{"formula": "Heusler Co2TiSn (110) surface", "xc": "RPBE", "remark": "on (110), nearest to Co", "energy of NH3's fragments side by side in RPBE [eV]": -1.39}